DFT results

MgP₂SnS₆ [C2] | r2SCAN+rVV10 | length of lattice vector a: 6.320 Å | b-axis lattice constant: 10.98 Å | c: 6.857 Å | D_calc: 2.904 g/cc | mean nearest-neighbour distance: 2.177 Å | β (conventional cell): 107.2 °
LaYTa₂O₈ [P2] | MACE-MPA-0 (machine-learned potential) | bulk modulus K: 128 GPa
SrAl₂Si₂ [P3̄m1], (101̄1) facet, 6.5 Å slab | PBE+D3 | E_vac − E_CBM: 4.04 eV
NiPt [P6̄m2], (112̄0) facet, 9.4 Å slab | DFT (r2SCAN) | workfunction: 4.80 eV
ferroelectric LiNbO₃, neutral Li on the Nb site, 40 atoms per supercell | SCAN | net spin magnetic moment per cell: 4 μB | maximum spin magnetic moment on a single atom: 0.819 μB
CaAgAs [P6₃/mmc], (112̄0) facet, 4.4 Å slab | DFT-PBEsol | E_surf: 0.90 J/m²
ordered FeSe₀.₅Te₀.₅ [Pmmn], (100) facet, 5.8 Å slab | DFT (LDA) | magnetic moment per atom: 0.76 μB/atom
galena (PbS), (001) facet, 11.8 Å slab | PET-OMat-S (machine-learned potential) | E_surf: 0.13 J/m²